Formula & Space group & Case & Functional & Result \\
\hline
zirconium(IV) telluride (ZrTe2) & R-3m & +1% biaxial strain in the (0001) plane & r2SCAN+D3(BJ) & strain along the (0001) plane normal -0.503 % \\
InGa2BP3Sb & Amm2 & - & HSE06 hybrid DFT & computed bandgap energy 1.3 eV \\
Zr3Te & Pm-3m & on the lattice of Ti3Te & DFT (PBEsol) & computed bandgap energy 0.0 eV \\
Co4Rh & I4/m & - & SevenNet-0 (machine-learned potential) & atomic volume 11 Å3/atom \\